## In vacancy in the vicinity of the a-In₃GaZn₂O₈/a-HfO₂ interface, 3.2 Å into the amorphous In3GaZn2O8 from interface 1
TASK results
remark: one site in one model; the glass itself may hold the carrier; includes a wider rearrangement of the stack; the same calculation in HSE06 missed its lab check
(+1/0) charge transition level above the VBM of amorphous In₃GaZn₂O₈: 0.45 eV
(0/-1) charge transition level above the VBM of amorphous In₃GaZn₂O₈: 0.25 eV

## an O vacancy near the interface of amorphous Al2O3 on amorphous In3GaZn2O8, 3.2 Å into the amorphous Al2O3 from interface 1, at a site bonded to 3 Al
HISS results
remark: one site in one model; one charge is only metastable; the same calculation in HSE06 missed its lab check
(+1/0) charge transition level above the VBM of amorphous In₃GaZn₂O₈: 3.31 eV